Sc2SbSe (P63/mmc) by r²SCAN → G 49 GPa, Young's modulus 122 GPa
Ga₆SbIO₁₄F₂ (Imm2, #44) by optB86b-vdW → formation energy -1.67 eV/atom
zirconium germanide ZrGe₂ (Cmcm, #63) by r²SCAN → formation energy -0.63 eV/atom
Co-Ga compound CoGa₂ (P4/mmm, #123) by r²SCAN → ρ × λ 9.6 10⁻¹⁶ Ω m², ρ × λ (best axis) 8.0 10⁻¹⁶ Ω m², resistivity times electron mean free path along the axis where the product is largest 15.9 10⁻¹⁶ Ω m², spin polarization P of the electric current (P < 0 for minority spin) 4 %